Computed values

wurtzite ZnO (space group P63mc), Cu on Zn's site next to Sn on Zn's site, charge +1, atom: O with 1 Sn at 1.95 Å, 2 Zn at 2.01 Å and 1 Cu at 2.31 Å, 2.0 Å from the defect
functional: PBEsol ΔSCF on r2SCAN geometries
remark: such values missed their lab check
ΔEB(O 1s) relative to the perfect crystal: 0.81 eV

4H-SiC (space group P63mc), Ti on the Si site (Ti_Si), 4H, Si(k) site, neutral charge state
functional: HSE06 (partly with r2SCAN force constants) + T-matrix
remark: not checked against measurements; from a small supercell, whose images affect the defect strongly
phonon frequency at the scattering resonance: 6.2 THz

amorphous phase of In-Ga-Zn-O with 5:1:3 cation stoichiometry, O atom (bonded to 2 In and 1 Ga; 2.47 Å from the defect) at an O vacancy (charge +2; the missing O was bonded to 4 In; nearest metals In at 2.1 Å, In at 2.4 Å, In at 2.5 Å, In at 2.6 Å and Zn at 3.7 Å)
functional: r2SCAN meta-GGA
remark: such values missed their lab check; a learned potential made the glass
NQCC C_Q for ¹⁷O: 6.59 MHz
EFG asymmetry parameter η: 0.38

wurtzite GaN (space group P63mc), As on N's site, charge +1, spin 1/2, about C1 symmetry
functional: HSE06 hybrid DFT
total spin-up minus spin-down population of the As atoms: 0.40 electrons
total spin-up minus spin-down population of the Ga atoms: 0.11 electrons
total spin-up minus spin-down population of the N atoms: 0.49 electrons

the aqueous cleavage of the Si-N bond of Si(NH2)3-N(SiH3)2 (a cluster model of silicon nitride) by HF with H3O⁺, 3 further explicit waters, etchant at 1 mol/L, its parts already together, associative path
functional: LC-ωPBE-D3(BJ)/SMD//B3LYP-D4
remark: this method missed its lab check; probably overstates the barrier, as another protonated group would leave first; ωB97M-V's Si-N barriers are far below those from measured etch rates
ΔG‡(25 °C, largest rise from reactants or any earlier minimum): 76.0 kJ mol⁻¹
log10 of the Eyring rate constant per bond (s⁻¹) at 25 °C and 1 M preassociated etchant: -0.5

gaseous Si(nPr)Cl, name: chloro(propyl)silicon
functional: r2SCAN-D4//ωB97X-D3(BJ)
remark: not checked against measurements
ionisation energy (vertical): 8.34 eV
IP_ad: 7.86 eV
vertical EA: 0.84 eV
vertical electron detachment energy of the anion: 1.26 eV

single N dopant replacing a host atom 4.6 Å under the Ta(110) surface, relaxed N position: off-site
functional: rev-vdW-DF2
perpendicular height of nitrogen measured from the outermost atoms of the clean surface: -4.62 Å
N displacement from the ideal lattice site: 1.58 Å
shortest d(N–Ta): 2.12 Å
net charge on nitrogen (Bader partitioning): -1.59 e
maximum host-atom displacement: 0.41 Å

clean NiAl(110) slab, As atom (bonded to 3 H, and to Ni of the surface) of intact adsorbed AsH3, surface coverage 1.08 nm⁻²
functional: r2SCAN+rVV10
remark: at best metastable, as a reacted form is lower
r(As-H): 1.51 Å
length of the As-Ni bond to the substrate: 2.30 Å
perpendicular height above the outermost heavy atom of the adsorbate-free substrate: 2.3 Å

rock salt GaN with Mg on 25% of the cation sites and Zr on 25% of the cation sites, stress-free, one quasi-random Ga24Mg12Zr12N48 cell
functional: r2SCAN meta-GGA
remark: not checked against measurements
unit-cell dimension a: 4.376 Å

bare (110) face of tungsten, reaction SiMe3Cl → SiC3H9* + Cl* (SiMe3Cl = chlorotrimethylsilane), cell footprint 1.13 nm², gas pressure set to 10 Pa
functional: transition-state theory on rev-vdW-DF2//r2SCAN+rVV10
remark: this method missed its lab check on sticking probabilities; with estimated vibrations
base-10 logarithm of the per-site net rate in s⁻¹ at 150 °C, assuming no competing reactions: 1.6
base-10 logarithm of the per-site net rate in s⁻¹ at 250 °C, assuming no competing reactions: 1.3
base-10 logarithm of the per-site net rate in s⁻¹ at 350 °C, assuming no competing reactions: 1.1
base-10 logarithm of the per-site net rate in s⁻¹ at 450 °C, assuming no competing reactions: 0.5

bare, distorted (100) surface of cubic TaN, C atom (in C3H9Si; bonded to 3 H and Si; C-Si 1.92 Å) of reacted SiMe3(NHSiMe3) (split into C3H10NSi (on Ta) and C3H9Si (on Ta)), surface coverage 0.65 nm⁻²
functional: PBEsol ΔSCF on r2SCAN+rVV10 geometries
remark: not checked against measurements; the thin slab distorts; the surface is metastable, as it has a lower form; the slab is probably too thin, so it may be 0.4 eV off; other products may be lower
core-level C 1s binding-energy shift (relative to C bonded to 3 H and Si in gaseous SiMe3(NHSiMe3), after adding the adsorbate-free surface's work function): -1.81 eV

gas-phase dissociation AlH2(nBu)⁻ → AlH2 + nBu⁻
functional: ωB97M-V//ωB97X-D3(BJ)
remark: not checked against measurements
energy of dissociation at 0 K: 3.54 eV

amorphous phase of In-Ga-Zn-O with 1:1:4 cation stoichiometry, O atom (neighbours Zn at 1.97 Å (which has 3 O), Ga at 1.97 Å (5 O), Zn at 2.03 Å (4 O), In at 2.19 Å (6 O); 2.66 Å from the defect) at an O vacancy holding one H (charge -1; as H on metal; the missing O was bonded to 1 Ga and 2 Zn; nearest metals Zn at 1.6 Å, Zn at 1.7 Å, Zn at 2.1 Å, Zn at 2.2 Å and Zn at 3.3 Å)
functional: LAK ΔSCF on r2SCAN geometries
remark: not checked against measurements; a learned potential made the glass; it may ionize in a larger cell; metals trap two of the electrons, and in HSE06 such forms are almost never as stable as charge +1; includes a lasting rearrangement of the glass; without the cell's charged background, about 0.2 eV higher per unit of positive charge
XPS chemical shift ΔEb of the O 1s level relative to its mean in the defect-free film: -0.23 eV

NiSi (space group Pnma), Cr on Ni's site
functional: RPBE + defect scattering theory
remark: not checked against measurements; it's magnetic in only some functionals
orientationally averaged specific residual resistivity (dilute limit): 26.1 μΩ cm per at.%

amorphous Al2O3 with 7.2 OH per nm², full inhibitor layer of methanesulfonic acid (bound by MeSO3H + OH* → CH3SO3* + H2O), 1.11 nm² cell, 3.6 molecules per nm²
functional: r2SCAN+rVV10
remark: one patch of a glass that a learned potential made; the slab has a lower form
largest pinhole diameter after desorption of the least strongly bound molecule: 4.9 Å
van der Waals surface coverage: 0.78
diameter of the largest gap in the layer: 1.8 Å
mean h_top of the molecules, measured from the surface: 2.6 Å

Ti-substituted Pca2₁ ZrO2, 6.25% of cation sites, zero external stress, random alloy modelled by one Zr30Ti2O64 SQS
functional: GGA-PBEsol
remark: not checked against measurements
unit-cell dimension a: 5.249 Å
lattice parameter b: 5.030 Å
c-axis lattice constant: 5.056 Å